Simulation summary

At the RPBE level, the Al-Ir compound Al3Ir [No. 194] (remark: not checked against measurements; the lattice has imaginary phonons at 295 K in one or more functionals) shows a combined area of the spin-up and spin-down Fermi surfaces of 12.4 Å⁻², a mean Fermi velocity vF of 6.42 ×10⁵ m/s and an electronic density of states at the Fermi energy, N(EF) of 0.253 states/(eV atom). According to TASK, the Pd-Be compound Pd2Be [No. 139] (remark: not checked against measurements) has a combined area of the spin-up and spin-down Fermi surfaces of 33.4 Å⁻², a mean Fermi velocity vF of 10.5 ×10⁵ m/s and an electronic density of states at the Fermi energy, N(EF) of 0.248 states/(eV atom). According to TASK, LiAg2Al [Fm-3m] (remark: not checked against measurements) has a combined area of the spin-up and spin-down Fermi surfaces of 34.8 Å⁻², a mean Fermi velocity vF of 14.1 ×10⁵ m/s and an electronic density of states at the Fermi energy, N(EF) of 0.241 states/(eV atom). According to r2SCAN with spin–orbit coupling, B2 AuZn [Pm-3m] (remark: not checked against measurements; the lattice has imaginary phonons at 295 K in one or more functionals) has a combined area of the spin-up and spin-down Fermi surfaces of 36.5 Å⁻², a mean Fermi velocity vF of 15.3 ×10⁵ m/s and an electronic density of states at the Fermi energy, N(EF) of 0.232 states/(eV atom). At the LAK level, CaCu2Si2 [I4/mmm] (remark: not checked against measurements) shows a combined area of the spin-up and spin-down Fermi surfaces of 24.6 Å⁻², a mean Fermi velocity vF of 8.72 ×10⁵ m/s and an electronic density of states at the Fermi energy, N(EF) of 0.288 states/(eV atom). At the PBEsol level, L12 HfRh3 (remark: not checked against measurements) shows a combined area of the spin-up and spin-down Fermi surfaces of 43.1 Å⁻², a mean Fermi velocity vF of 5.38 ×10⁵ m/s and an electronic density of states at the Fermi energy, N(EF) of 0.880 states/(eV atom). At the HSE06 level, NiAs-type NiBi (remark: not checked against measurements) shows a combined area of the spin-up and spin-down Fermi surfaces of 32.1 Å⁻², a mean Fermi velocity vF of 10.2 ×10⁵ m/s and an electronic density of states at the Fermi energy, N(EF) of 0.404 states/(eV atom). According to r²SCAN, calcium copper germanide (CaCu2Ge2) [No. 139] (remark: not checked against measurements) has a combined area of the spin-up and spin-down Fermi surfaces of 24.4 Å⁻², a mean Fermi velocity vF of 9.18 ×10⁵ m/s and an electronic density of states at the Fermi energy, N(EF) of 0.290 states/(eV atom). At the TASK level, calcium nickel silicide (CaNi2Si2) [No. 139] (remark: not checked against measurements) shows a combined area of the spin-up and spin-down Fermi surfaces of 32.2 Å⁻², a mean Fermi velocity vF of 6.23 ×10⁵ m/s and an electronic density of states at the Fermi energy, N(EF) of 0.506 states/(eV atom). According to r²SCAN, rock-salt YS [Fm-3m] (remark: not checked against measurements) has a combined area of the spin-up and spin-down Fermi surfaces of 30.6 Å⁻², a mean Fermi velocity vF of 9.70 ×10⁵ m/s and an electronic density of states at the Fermi energy, N(EF) of 0.450 states/(eV atom). At the r2SCAN with spin–orbit coupling level, the Cu-Be compound CuBe [No. 221] (remark: not checked against measurements) shows a combined area of the spin-up and spin-down Fermi surfaces of 48.1 Å⁻², a mean Fermi velocity vF of 12.3 ×10⁵ m/s and an electronic density of states at the Fermi energy, N(EF) of 0.234 states/(eV atom). According to r2SCAN with spin–orbit coupling, fluorite-type PtGa2 (remark: not checked against measurements) has a combined area of the spin-up and spin-down Fermi surfaces of 36.2 Å⁻², a mean Fermi velocity vF of 11.3 ×10⁵ m/s and an electronic density of states at the Fermi energy, N(EF) of 0.359 states/(eV atom).